First-principles data

According to PBEsol ΔSCF on r2SCAN+rVV10 geometries, a surface Ni atom (bonded to H and 4 Si, and to Si of the adsorbate; 0.1 Å above the adsorbate-free surface's top heavy atom) beside intact adsorbed SiH2(NHtBu)2 on bare (010) surface of NiSi (space group Pnma, b < a and b < c) (coverage 0.44 per nm²) (remark: its lab check passed, but had no case like this; the thin slab distorts; the surface is metastable, as it has a lower form; its calibration, in a metal, may not carry over) has a BE(Ni 2p3/2) relative to the Fermi edge with single-line experimental calibration of 853.45 eV.
According to RPBE ΔSCF on r2SCAN+rVV10 geometries, a surface Ni atom (bonded to 9 Ni, and to C and Co of the adsorbate; 0.1 Å above the adsorbate-free surface's top heavy atom) beside the adsorbed product of the step CoCp(CO)2 → Co(C5H5)(CO)* + CO* on pristine nickel (111) substrate (coverage 1.20 per nm²) (remark: its lab check passed, but had no case like this; its calibration, in a metal, may not carry over; the product may have lower forms; about the mean of a spin-split line) has a BE(Ni 2p3/2) relative to the Fermi edge with single-line experimental calibration of 852.17 eV.